When scission of surface-bound CCHCHCCHC into surface-bound CHCCHCHC and a carbon adatom on Ru(10-11) is calculated with rev-vdW-DF2 (remark: this method missed its lab check; the barrier may be too low, as DFT didn't follow the whole path), the barrier height from the adsorbed reactant to the transition state is 1.31 eV.

We ran transition-state theory on rev-vdW-DF2//r²SCAN+rVV10 on (tert-butylimido)tris(dimethylamido)tantalum adsorbed on model SiOCH: methylated a-SiO<sub>2</sub>, 2.8 Si-CH<sub>3</sub> nm⁻², 1.4 OH nm⁻² (lateral cell area 1.45 nm², under 10 Pa of gas) (remark: not checked against measurements; one patch of a glass that a learned potential made; the slab may have a lower form) and found that its lg θ<sub>eq</sub> for molecular adsorption at 250 °C, with no reactions considered is -10.7.

When the etch step (*Ge)2(*GeH)SiH + HF(g) → (*Ge)(*GeH)SiHF + *GeH (HF breaking the Si-Ge back bond) on Si0.5Ge0.5(100)-(2×1), with one H on each dimer atom (at the Si that starts bonded to H at 1.49, Ge at 2.38, Ge at 2.39 and Ge at 2.45 Å, whose 2.39 Å bond breaks, 1.22 nm² cell) is calculated with HSE06-D3(BJ)//r²SCAN+rVV10 (remark: not checked against measurements; one random arrangement of the alloy), the adsorption energy E<sub>ads</sub> before reaction (negative = exothermic) is -0.19 eV and the energy change on forming the product from the separated reactants is -0.31 eV.

When polar orthorhombic (Pca21) HfO<sub>2</sub> with Er on 6.25% of the cation sites and compensating vacancies on 1.56% of the O sites (film orientation (001), biaxial strain 0%, alloy model: one Hf<sub>30</sub>Er<sub>2</sub>O<sub>63</sub> SQS, domain state: single, tensor axes: 1 = long axis, 3 = P direction from the fluorite reference) is calculated with r²SCAN+rVV10 (remark: not checked against measurements), the piezoelectric modulus e<sub>33</sub> is -1.33 C/m2, the piezoelectric modulus e<sub>31</sub> is -1.33 C/m2, the piezoelectric modulus e<sub>32</sub> is -1.38 C/m2, the piezoelectric modulus e<sub>15</sub> is -0.19 C/m2 and the piezoelectric modulus e<sub>24</sub> is 0.61 C/m2.

When the 24 Ga atoms in low-density amorphous structure of InGaZnO<sub>4</sub> at 5.24 grams per cubic centimetre (quenched, defect-free, sample ID 4) is calculated with r2SCAN (remark: not checked against measurements; a learned potential made the glass), the SD over atoms of the Ga 1s chemical shift (initial state) is 0.22 eV, the minimum minus mean Ga 1s binding energy in the initial-state approximation is -0.34 eV and the highest Ga 1s binding energy shift from the atoms' average in the initial-state approximation is 0.44 eV.

We ran r²SCAN+rVV10 on an MFM capacitor at V = 0 (film: Pca21 Hf<sub>0.5</sub>Zr<sub>0.5</sub>O<sub>2</sub> (001), both electrodes: Mo (110)) (8 cation planes thick, ordered alloy, bcc Mo strained to fit the film, abrupt single-domain model, polarization counted from cubic fluorite, with 1/2 O removed and 1/2 N added for each outermost cation at its top interface, at the top electrode) (remark: this method missed its lab check; includes any change in the interface's bonding) and found that its n-type SBH difference between polarization states (away from minus toward the electrode) is 0.17 eV, its electron barrier for polarization away from the electrode minus that for polarization toward it, with the difference scaled to a thick film is 0.18 eV and its eff. screening length is 0.014 Å.

When gaseous GaH2(OSiMe3) (name: dihydrido(trimethylsiloxo)gallium) is calculated with CCSD(T)//ωB97X-D3(BJ) (remark: not checked against measurements), the first vertical ionization energy is 10.11 eV, the adiabatic ionization energy is 9.03 eV, the EA (adiabatic) is 0.43 eV and the anion vertical electron detachment energy (VEDE) is 1.45 eV.

We ran r²SCAN on r²SCAN+rVV10 geometries on a C atom (bonded to 3 H and Si; one of 3 alike) of intact adsorbed SiMe3(NMe2) on clean (110) surface of GaAs (coverage 0.74 × 10¹⁴ cm⁻²) and found that its ground-state partial charge on C from Bader analysis is -0.74 e, its Bader charge on core-ionised C, counting the hole's positive charge is -1.44 e, its screening electrons gained by the adsorbate with the core hole (Bader count, which overstates charge transfer) is 0.13 and its initial-state C 1s CLS range over like atoms (max − min) is 0.21 eV.

We ran r²SCAN with HSE06 band edges on the tungsten interstitial (W<sub>i</sub>) in α-AlF<sub>3</sub> (at the chemical-potential limit giving the lowest formation energy, Δμ(W) = 0 eV (elemental reference)) (remark: a lower state may be missing; an unsure finite-size correction; not checked against measurements) and found that its formation energy in the +4 charge state with the Fermi level at the valence band maximum is -8.87 eV, its formation energy in the +3 charge state with the Fermi level at the valence band maximum is -7.05 eV, its formation energy in the +2 charge state with the Fermi level at the valence band maximum is -3.08 eV, its formation energy in the -3 charge state with the Fermi level at the valence band maximum is 40.28 eV and its midgap formation energy is 7.44 eV.

We ran CCSD(T)//ωB97X-D3(BJ) on gaseous IrF2Cl (name: chlorodifluoroiridium) (remark: not checked against measurements; a ground state's spin is unsure) and found that its adiabatic ionization energy is 10.45 eV, its EA (adiabatic) is 3.16 eV and its anion vertical electron detachment energy (VEDE) is 3.39 eV.

We ran rev-vdW-DF2//r²SCAN+rVV10 on HfCl4 adsorbed on a full inhibitor layer of butyltrihydroxysilane (bound by Si(nBu)(OH)3 → SiC4H11O3* + ½ H2; 5.4 per nm²), less one molecule per cell, on bare W(110) surface (in-plane cell area 1.48 nm²) (remark: not checked against measurements; the reference layer relaxed to a lower form) and found that its adsorption energy for molecular (undissociated) adsorption, negative if favorable is -0.32 eV.

We ran transition-state theory on r²SCAN+rVV10 on one H<sub>2</sub>O molecule on a substrate-free single-layer h-BN nanosheet with a triangular N-centered tetravacancy lined by 6 O atoms in place of the original rim atoms (remark: not checked against measurements; rough, by a factor of ten or more; no tunnelling) and found that its per-pore rate of crossing the membrane barrier as log₁₀(r/s⁻¹), from the free gas at 25 °C and 1 bar is -2.8, its log10 of the pre-exponential factor in s⁻¹ for permeation per pore from the gas at 1 bar and 25 °C is 2.8, its per-pore rate of crossing the membrane barrier as log₁₀(r/s⁻¹), from the free gas at 400 °C and 1 bar is 1.4 and its log10 of the pre-exponential factor in s⁻¹ for permeation per pore from the gas at 1 bar and 400 °C is 3.8.

We ran HSE06 on r²SCAN geometries on an O atom (bonded to 3 Ga; 3.63 Å from the defect) at an O vacancy holding two H (charge +2; as one H on metal and a hydroxyl; the missing O was bonded to 3 Ga; nearest metals Ga at 1.8 Å, Ga at 1.9 Å, Ga at 2.4 Å, Ga at 3.1 Å and Ga at 3.5 Å) in Ga<sub>2</sub>O<sub>3</sub> in the amorphous phase (remark: such values missed their lab check; a learned potential made the glass) and found that its electric quadrupole coupling constant C_Q of the O-17 nucleus is 4.84 MHz.

When the reaction Ge2H6(g) → GeH3* + GeH3* (dissociative adsorption; GeH3 goes to the Si atom and GeH3 to the C atom) at the two atoms of one dimer (bare Si and bare C) on otherwise H-passivated Si(001)-2×1 surface (in-plane supercell area 2.36 nm²) is calculated with ωB97M-V//r²SCAN+rVV10 with a CCSD(T) cluster correction (remark: r2SCAN+rVV10 missed its lab check on barriers; other bonds change too; the product isn't quite the equation's), the reverse reaction barrier is 1.37 eV.

When a lattice O atom given an initial recoil energy in HfO<sub>2</sub> (monoclinic baddeleyite, a < b < c, β = 99°, PKA site CN = 4 (Hf), N = 192 atoms, T = 0 K, recoil angle ≈ 3° to [-100] and 43° to a bonded neighbor's direction, O atom 2.2 Å ahead at impact parameter 1.2 Å, E<sub>PKA</sub> = 20.6 eV, one MD run) is calculated with r²SCAN molecular dynamics (remark: may be off, as a trajectory didn't conserve energy well), the primary knock-on atom (PKA) kinetic energy E<sub>k</sub> at a simulation time of 27.9 fs is 3.07 eV, the primary knock-on atom (PKA) kinetic energy E<sub>k</sub> at a simulation time of 43.04 fs is 0.13 eV, the primary knock-on atom (PKA) kinetic energy E<sub>k</sub> at a simulation time of 62.96 fs is 0.37 eV, the primary knock-on atom (PKA) kinetic energy E<sub>k</sub> at a simulation time of 92.31 fs is 0.62 eV, the primary knock-on atom (PKA) kinetic energy E<sub>k</sub> at a simulation time of 140.56 fs is 0.25 eV and the primary knock-on atom (PKA) kinetic energy E<sub>k</sub> at a simulation time of 208.06 fs is 0.01 eV.

We ran LDA on perovskite CaTiO3 with 2 La for Ca and 2 Sc for Ti in 8 formula units (one quasi-random cell, stress-free, space group P1, pseudocubic axes a ≤ b ≤ c, single domain at 0 K and fixed strain) (remark: the same calculation in r2SCAN+rVV10 missed its lab check; the perovskite cell's tilts and polarity may come from its cation order; a very soft mode makes the permittivity uncertain along one axis; functionals disagree on how polar it is; the cell is polar, so this may be a frozen ferroelectric's response; r2SCAN+rVV10 overestimates undoped CaTiO3's permittivity) and found that its mean static relative permittivity is 270, its static dielectric constant along a is 630, its static permittivity in the b direction is 66.0 and its static k value in the c direction is 113.